Computed values

According to HSE12+SOC, LiAlSnPbO6 [R3] has a calculated band gap of 3.09 eV.

According to PBEsol, MnRh<sub>2</sub>Ga [Fm-3m, no. 225] (+1.5% uniaxial strain along [001]) has a volume of 13.3 Å³ per atom.

At the PBEsol level, Mo<sub>4</sub>IrPt<sub>3</sub> [Amm2, no. 38] shows an elastic Debye temperature of 445.3 K.

According to MACE-MPA-0 (machine-learned potential), WIr4Al5 [P4/mmm] has a volume of 13.8 Å³ per atom.

According to TM, ordered Al<sub>0.5</sub>Ga<sub>0.5</sub>SF [Pm, no. 6] (remark: doubtful: it includes the strain energy of another functional's geometry) has an energy of mixing from GaSF and AlSF in the P3m1 structure of -0.106 meV/atom.

According to HSE06, Ag<sub>2</sub>CdSnS<sub>2</sub>Se<sub>2</sub> [Fmm2, no. 42] has a density of 5.249 g/cm³, a mean distance to the nearest neighbour of 2.506 Å, a lattice constant a of 8.221 Å, a lattice constant b of 8.419 Å, a lattice constant c of 12.23 Å and a mean distance from the Sn site to its 4 nearest neighbours of 2.481 Å.

According to PBEsol, La<sub>3</sub>P<sub>2</sub> [C2/m, no. 12] has a volume of 30.8 Å³ per atom.

At the HSE06 level, Ti<sub>3</sub>W [Pm-3n, no. 223] shows a density of states within about 0.2 eV of the Fermi level of 1.674 states/eV per atom.